First-principles data

| Compound | Space group | Theory | Formation energy from the elements [eV/atom] |
|---|---|---|---|
| Mg₃HfPd₁₂ | P4/mmm | DFT-r2SCAN | -0.57 |
| NaNpSe₂ | R3̄m | r2SCAN+rVV10 | -1.74 |
| Mg₅Ag₄Sn | P4/mmm | DFT-r2SCAN | -0.18 |
| CsSeO₂F | P2₁/m | r2SCAN+rVV10 | -1.70 |
| NiCuAuZn | F4̄3m | DFT-r2SCAN | -0.07 |
| NbRhPtCu | I4̄m2 | DFT-r2SCAN | -0.55 |
| RuZn₅ | Cmmm | DFT-r2SCAN | -0.10 |
| Li₂HfSe₂S | Immm | DFT-r2SCAN | -1.57 |
| KZnMoF₆ | Imma | r2SCAN+U | -2.79 |
| CuZn₂WO₆ | P2₁/c | DFT-r2SCAN | -1.67 |
| La6CoRu | R-3 | DFT-r2SCAN | -0.10 |
| (C₆H₄O₂)(C₆I₂F₄) | P1̄ | r2SCAN+rVV10 | -0.34 |
| K₇Ta(SO₄)₆ | R3̄ | DFT-r2SCAN | -1.99 |
| AcFe₂Cl₈ | P1̄ | r2SCAN+U+rVV10 | -1.68 |
| YNbCo4B4 | P4/mmm | DFT-r2SCAN | -0.47 |
| W2Ru3Ir3 | Pm | DFT-r2SCAN | -0.30 |
| InVO₄ | C2/m | DFT-r2SCAN | -2.17 |
| Mg4Ag3Sn | R-3m | DFT-r2SCAN | -0.17 |
| SrCuCrSe₃ | Cmcm | DFT-r2SCAN | -1.14 |
| Li₂TlNp₃Se₆ | C2/m | r2SCAN+rVV10 | -1.54 |
| Ba₃Sn₄Bi | I4/mcm | DFT-r2SCAN | -0.77 |
| ZnZr₈N₄ | I4/m | DFT-r2SCAN | -1.25 |
| Hg3USe2Cl6 | C2/m | r2SCAN+rVV10 | -1.21 |
| AgCuF5 | P-1 | r2SCAN+U | -1.49 |